optB88-vdW//rev-vdW-DF2 predicts that adsorbed Al(C₂H₅)I₂ splitting into adsorbed AlI₂ and C₂H₅ on θ-CuAl₂(101) (Al/Cu-terminated) (remark: the same calculation in rev-vdW-DF2 missed its lab check) has a reaction barrier measured from the adsorbed reactant of 0.64 eV and a saddle-point energy with respect to the gaseous reactant of -1.23 eV.

LC-ωPBE-D3(BJ)/SMD//B3LYP-D4 predicts that the aqueous cleavage of the Si-O bond of Si(OH)3-OSi(OH)3 (a cluster model of SiO2) by water (6 further explicit waters, in pure water, associative path) (remark: this method missed its lab check) has a Gibbs free energy barrier at 25 °C (largest rise from the reactants or any preceding minimum) of 75.0 kJ/mol and a per-bond log10 TST rate (rate in s⁻¹) in water alone at T = 25 °C of -0.3.

PBEsol predicts that Al_3 cluster on the clean TaC(100) surface (lowest-energy geometry found, no chemical reaction with the support) (remark: the same calculation in r2SCAN+rVV10 missed its lab check) has a −E_form per atom of the adsorbed cluster, relative to isolated adatoms (positive = stable) of 0.28 eV, an adatom detachment energy (one atom, final state an isolated adatom) of 0.31 eV, an energy per metal atom referenced to the bulk phase of the metal of 0.15 eV and a per-atom atomisation energy of the adsorbed cluster into gas-phase atoms, leaving the clean slab of 3.66 eV.

r²SCAN gives a Zn atom (bonded to 3 O and 1 H; to 4 O without the defect; 1.73 Å from the defect) at an O vacancy holding one H (charge +1; as H on metal; the missing O was bonded to 2 In and 2 Zn; nearest metals Zn at 1.9 Å, Zn at 2.0 Å, In at 2.2 Å, In at 2.4 Å and Ga at 3.3 Å) in amorphous In-Ga-Zn oxide (In:Ga:Zn = 5:1:3) (remark: not checked against measurements; a learned potential made the glass; without the cell's charged background, about 0.2 eV higher per unit of positive charge; with the core hole its sign may differ) a Zn 1s binding energy shift without final-state effects, relative to the Zn average in the defect-free film of 0.68 eV and an initial-state zinc 1s core-electron binding energy minus that of the same atom without the defect of 0.47 eV.

optB88-vdW//rev-vdW-DF2 gives the reaction RhCl(PF3)2* → RhCl(PF3)* + PF3* on Rh(211) precovered with 5.6 Al per nm² (1.78 nm² cell) (remark: the same calculation in rev-vdW-DF2 missed its lab check on clean surfaces' barriers; an adsorbed state may be short-lived; it may split as it lands) a reaction barrier measured from the adsorbed reactant of 0.37 eV.

r²SCAN predicts that Hf_Nb in Nb₄N₃ in I4/mmm, no. 139 (most favorable crystallographically distinct site) has a Hf Bader charge of 1.94 e, a Hf site moment, m(Hf) of 0 μB, a defect relaxation volume of 2.2 Å^3 and a d_min(Hf-N) of 2.19 Å.

RPBE//r²SCAN+rVV10 predicts that the etch step (*N)2(*NH)Si(NH2) + HCl(g) → (*N)2(*NH)SiCl + NH3(g) (HCl replacing NH2) on a-Si₃N₄ with 4.3 NH₂/nm² and 4.3 NH/nm² (Si site, reactant r(Si-N) = 1.71, 1.71, 1.81, 1.85 Å, rupture of the 1.71 Å bond, A_cell = 1.16 nm²) (remark: r2SCAN+rVV10 missed its lab check on barriers; a higher saddle may lie on the way; a proton is already shared or passed in the adsorbed state; its edge-sharing tetrahedra may be unusually reactive; one patch of a glass that a learned potential made; one site of one small amorphous model; the saddle covers only a later part of the step; the surface is metastable, as it has a lower form) has an Ea (from the adsorbed state) of 1.63 eV.

r²SCAN+rVV10 gives the removal of one surface atom as Mo(g) on Mo(100) + 2.5 H/nm² (adsorbed on the bare surface) (surface area of 0.79 nm² per cell) (remark: not checked against measurements; an upper bound; r2SCAN+rVV10's magnetism here may be an artefact) a ΔE_removal at the most favorable site found, with any ligands drawn from the surface of 6.63 eV.